Al₃Pd₄Ge [R3] was studied in r2SCAN, where its ρ_calc equals 8.25 g/cm³, its ΔE vs. competing phases equals 24 meV per atom, its cohesive energy per atom equals 4.66 eV/atom and its Fermi-level density of states equals 0.20 per eV per atom. InK₃P₂ [Ibam] was studied in HSE06, where its total magnetic moment per atom equals 0.00 μB/atom. CuSb [P6₃/mmc] was studied in r2SCAN, Reuss's bound at 300 K, where its BR (300 K, r2SCAN) equals 86.3 GPa. Within r2SCAN, Ga₇InN₈ [Cm] is found to have a shear modulus of 102 GPa and an elastic modulus of 260 GPa.